Simulation summary

At the DFT-r2SCAN level, an O atom (bonded to 1 In, 1 Ga and 2 Zn; 3.72 Å from the defect) at interstitial H (charge -1; as a hydroxyl; nearest metals Zn at 2.3 Å, Ga at 2.4 Å, Zn at 2.6 Å, Ga at 2.7 Å and Zn at 2.7 Å) in InGaZnO4 (amorphous) (remark: not checked against measurements; a learned potential made the glass; the structure isn't a minimum in HSE06; it may ionize in a larger cell; metals trap two of the electrons, and in HSE06 such forms are almost never as stable as charge +1; includes a lasting rearrangement of the glass; without the cell's charged background, about 0.2 eV higher per unit of positive charge; with the core hole its sign may differ) shows an initial-state ΔBE(O 1s) vs. the O mean in the defect-free film of -0.38 eV and an initial-state oxygen 1s core-electron binding energy minus that of the same atom without the defect of -0.26 eV. According to DFT-r2SCAN, an O atom (bonded to 4 In; to 3 In without the defect; 3.65 Å from the defect) at interstitial H (charge -1; as a hydroxyl; nearest metals Ga at 2.5 Å, In at 2.6 Å, In at 2.9 Å, Ga at 3.0 Å and In at 3.1 Å) in In-Ga-O in the amorphous phase (In:Ga at. ratio 3:1) (remark: not checked against measurements; a learned potential made the glass; metals trap two of the electrons, and in HSE06 such forms are almost never as stable as charge +1; without the cell's charged background, about 0.2 eV higher per unit of positive charge; with the core hole its sign may differ) has an initial-state ΔBE(O 1s) vs. the O mean in the defect-free film of 0.00 eV and an initial-state oxygen 1s core-electron binding energy minus that of the same atom without the defect of 0.49 eV. According to DFT-r2SCAN, an O atom (bonded to 3 Zn; 3.59 Å from the defect) at an O vacancy (charge +2; the missing O was bonded to 2 In and 1 Zn; nearest metals In at 2.0 Å, In at 2.1 Å, Zn at 2.8 Å, Zn at 3.3 Å and Zn at 3.5 Å) in In-Zn-O in the amorphous phase (In:Zn at. ratio 1:1) (remark: not checked against measurements; a learned potential made the glass; without the cell's charged background, about 0.2 eV higher per unit of positive charge; with the core hole its sign may differ) has an initial-state ΔBE(O 1s) vs. the O mean in the defect-free film of -0.31 eV and an initial-state oxygen 1s core-electron binding energy minus that of the same atom without the defect of 0.03 eV. According to DFT-r2SCAN, an O atom (bonded to 2 In and 2 Ga; 3.01 Å from the defect) at an O vacancy holding one H (charge -1; as H on metal; the missing O was bonded to 1 In and 2 Ga; nearest metals Ga at 1.9 Å, Ga at 2.0 Å, In at 2.2 Å, In at 3.1 Å and Ga at 3.2 Å) in In-Ga-O in the amorphous phase (In:Ga at. ratio 1:1) (remark: not checked against measurements; a learned potential made the glass; it may ionize in a larger cell; metals trap two of the electrons, and in HSE06 such forms are almost never as stable as charge +1; without the cell's charged background, about 0.2 eV higher per unit of positive charge; with the core hole its sign may differ) has an initial-state ΔBE(O 1s) vs. the O mean in the defect-free film of 0.07 eV and an initial-state oxygen 1s core-electron binding energy minus that of the same atom without the defect of -0.04 eV.